ordered Hg0.75Cd0.25S in I-42m, mercury 4f7/2 core state
functional: HSE06
VBM-referenced binding energy (BE): 97.90 eV

Sr2NI in R-3m
functional: r²SCAN+rVV10
average on-site force constant of Sr: 91 N/m
average on-site force constant of N: 78 N/m
average on-site force constant of I: 56 N/m

Ba5As2O2 in Ima2
functional: HSE06 + spin-orbit coupling
S (undoped, 900 K): -603 μV K⁻¹

ZrO2 in Pnma, T/K = 300
functional: r2SCAN
κ_lat: 15 W m⁻¹ K⁻¹
isotopically pure κ_ph: 16 W m⁻¹ K⁻¹
lattice thermal conductivity of a polycrystal with 100 nm grains: 9.0 W m⁻¹ K⁻¹
lattice contribution to the thermal diffusivity: 6.0 mm²/s
volumetric heat capacity at constant volume: 2.59 MJ/(m³ K)
heat-capacity-weighted anharmonic linewidth-to-frequency ratio in percent: 1.6
experiment: ZrO2 (cubic, Fm-3m): thermal conductivity = 2 W/(m K) (ceramic)